crystal, symmetry, system, theory, remark, result
monoclinic HfO2, P21/c, "Ti on Hf's site next to a vacancy of O, charge -1, spin 1/2, on the O site with 3 Hf at a mean 2.08 Å, about C1 symmetry, nucleus: Ti with 6 O at 2.04 to 2.41 Å, part of the defect and with the most spin", DD-PBE0 on HSE06 geometries, -, ∫(ρ↑ − ρ↓) dV over the atom's Voronoi cell 1.043 electrons
osmium monosilicide (OsSi), Pm-3m, "silicon atoms randomly occupying osmium lattice sites, concentration 12% on the osmium sublattice, 6.1 per 100 sites overall, frozen ions, orientationally averaged", r2SCAN + Kubo-Greenwood on PBEsol geometries, "not checked against measurements; spin-orbit coupling, which is left out, would probably raise it; many defects may have changed form on relaxing", electrical resistivity in the T → 0 limit 71.1 μΩ-cm; residual resistivity per unit defect concentration 12 μΩ cm per % of sites
removal of one hydrogen atom from an isolated C2HCl3 molecule to leave CCl2CCl, -, parent molecule: trichloroethylene, CCSD(T)//ωB97X-D3(BJ), not checked against measurements, bond dissociation energy at 0 K 4.72 eV
pair of neutral Li and Kr atoms in vacuum, -, "classical trajectories on the repulsive branch of the lowest potential curve found, at the stated c.m. energy", scalar-relativistic r2SCAN, not checked against measurements, momentum transfer cross-section σ_mt at a collision energy of 100 eV 2.06 Å²; momentum transfer cross-section σ_mt at a collision energy of 300 eV 0.991 Å²; momentum transfer cross-section σ_mt at a collision energy of 1000 eV 0.395 Å²; momentum transfer cross-section σ_mt at a collision energy of 3000 eV 0.143 Å²
W(110) (clean surface), -, "reaction Hf(NMe2)4 → Hf(NMe2)3* + NMe2* (Hf(NMe2)4 = tetrakis(dimethylamido)hafnium) at a full inhibitor layer of benzenethiol (bound by PhSH → C6H5* + S* + ½ H2; 2.0 per nm²), A = 1.48 nm² per cell", optB88-vdW//r2SCAN+rVV10, "not checked against measurements; the inhibitors move aside, over an unknown barrier", "E_TS relative to the separated reactants 0.36 eV; reaction barrier from the adsorbed state 1.48 eV; ΔE_TS, inhibited minus uninhibited surface, each at its best site 3.32 eV; ΔE_rxn (separated reactants → adsorbed products) -0.78 eV"
Si dangling-bond center (•Si≡N3) with its Si replaced by B near the interface between SiO2 and the underlying Si3N4, -, "in the amorphous Si3N4, 2.0 Å away from interface 1", HISS, one site in one model; shallow levels aren't counted, equilibrium charge state over the entire bandgap of amorphous Si3N4 0.00 e
heavily doped Ge (Fd-3m) with Bi substituting for 1.56% of the host atoms (6.8×10²⁰ cm⁻³), -, "neutral dopants in a periodic supercell, undoped r2SCAN lattice parameters, without SOC, CBM taken at L", TASK on r2SCAN geometries, the same calculation in HSE06 missed its lab check; the sampled k-points may miss some valleys, "absorption-edge upshift ΔE (undoped host + jellium, same electron concentration n) 0.530 eV; electron optical effective mass (undoped host, same electron concentration, jellium background) 0.166 mₑ; Drude plasma frequency of the pristine host with the same electron concentration and a uniform compensating background 2.38 eV"
pristine monoclinic ZrO2(-111), -, "Cl atom (in AlCl2; bonded to Al, and to Zr of the surface) of reacted AlCl3 (split into AlCl2 (on O and Zr) and Cl (on Zr)), adsorbed at an areal density of 0.75/nm²", r2SCAN on r2SCAN+rVV10 geometries, other products may be lower, "Bader atomic charge q(Cl) in the electronic ground state -0.79 e; Cl Bader charge (core-hole state, incl. hole charge) -0.01 e; Bader electron gain ΔN of the adsorbate in response to core ionization (overestimates the transferred charge) 0.18"
a-InZnO (In:Zn = 1:2), -, "O atom (bonded to 2 In and 2 Zn; 3.66 Å from the defect) at an O vacancy holding one H (charge +1; as H on metal; the missing O was bonded to 1 In and 3 Zn; nearest metals Zn at 1.6 Å, Zn at 2.3 Å, In at 2.3 Å, Zn at 2.9 Å and Zn at 3.6 Å)", HSE06 on r2SCAN geometries, such values missed their lab check; a learned potential made the glass; includes a lasting rearrangement of the glass, C_Q(¹⁷O) -2.85 MHz
RuLuGe, Pnma, "r²SCAN meta-GGA geometry, axes labelled c, a, b from longest to shortest", LAK + Boltzmann transport with a constant relaxation time, the same calculation in r2SCAN missed its lab check on Hall coefficients for a constant mean free path; so anisotropic that a polycrystal's value can lie far from the mean, "normal Hall coefficient at 295 K (low field along a, negative for n-type conduction) 1.47 ×10⁻¹⁰ m³/C; initial slope dρ_H/dB of the ordinary Hall resistivity for B ∥ b at 295 K (negative if electron-like) 4.25 ×10⁻¹⁰ m³/C; low-field ordinary R_H (295 K, H ∥ c) 4.01 ×10⁻¹⁰ m³/C; ordinary ⟨R_H⟩ (295 K, B → 0, orientation average) 3.24 ×10⁻¹⁰ m³/C"
wurtzite Al0.75Sc0.25N with Ga on 8.33% of the cation sites, -, "(0001) film at +3% biaxial strain, one quasi-random Al32Sc12Ga4N48 cell, single domain", r2SCAN+rVV10, -, clamped-ion e33 -0.34 C/m²; internal-relaxation part of the piezoelectric stress coefficient e33 3.39 C/m²; clamped-ion elastic stiffness constant c33 349 GPa
gas-phase ion-pair formation e⁻ + InMe(OH) → In(OH)⁺ + CH3⁻ + e⁻, -, -, CCSD(T)//ωB97X-D3(BJ), not checked against measurements, 0 K thermochemical limit for the reaction 9.70 eV
gallium arsenide (GaAs), -, "H–vacancy complex (H_i–Vac_As), charge +2, atom: Ga with 1 H at 1.61 Å and 3 As at 2.46 Å, 1.6 Å from the defect", PBEsol ΔSCF on r2SCAN geometries, "such values missed their lab check, which had only other elements; one k-point can split like atoms by about 0.3 eV", "E_B(Ga 2p) − E_B(Ga 2p, perfect crystal) 0.30 eV"
an O vacancy with added S near the interface of amorphous Al2O3 on amorphous InGaZn4O7, -, 0.1 Å into the amorphous Al2O3 from interface 1, TASK, one site in one model; a metastable level in HSE06; the glass itself may hold the carrier; the defect moves or rebonds away from this site; its depth differs with its charge; the same calculation in HSE06 missed its lab check, "E_t − E_v (+2/+1), a-InGaZn4O7 1.50 eV"
one Mn adatom on unsupported monolayer graphene bearing a divacancy in the 555-777 configuration, -, activated state for permeation through the membrane, r2SCAN+rVV10, a lower path may be missing, perpendicular distance from the mid-plane of the sheet 0.10 Å; Bader charge on the Mn atom 1.19 e; m_Hirshfeld(Mn) 2.33 Bohr magnetons; net spin moment 1 Bohr magnetons; minimum Mn–C separation 1.75 Å; sheet deformation energy 7.29 eV
Ni2CaSi, P63/mmc, -, r2SCAN + spin-orbit coupling, not checked against measurements, "specific Sharvin conductance, (0001) plane 0.319 ×10¹⁵ S/m²; specific Sharvin conductance, (10-10) plane 0.894 ×10¹⁵ S/m²; specific Sharvin conductance, (11-20) plane 0.883 ×10¹⁵ S/m²; specific Sharvin conductance, (10-11) plane 0.852 ×10¹⁵ S/m²; mean ballistic G/A, averaged over all planes 0.737 ×10¹⁵ S/m²"